Simulation summary

At the BEEF-vdW level, a neutral Rh-on-Au antisite defect (5-fold site) in Ca2RhAu3Ga4 intermetallic in #115 (30 atoms per supercell) shows a density of electronic states g(E) within roughly 0.4 eV on either side of the Fermi level of 0.453 states/eV per atom. At the DFT (r2SCAN) level, a (100)-oriented TaGeSb surface in #129 (d_slab = 5.6 Å) shows a density of electronic states g(E) within roughly 0.2 eV on either side of the Fermi level of 0.828 states/eV per atom. At the DFT (r2SCAN) level, the (0001) face of ScPt3Ga3 intermetallic in #148 (d_slab = 11.7 Å) shows an electron work function of 2.93 eV. According to r2SCAN+SOC, a neutral missing vanadium atom in Ta5VC3 (tantalum vanadium carbide) in #156 (36-atom cell, μi = μi(pure element)) (remark: doubtful: it includes the strain energy of another functional's geometry) has a formation energy of 4.71 eV.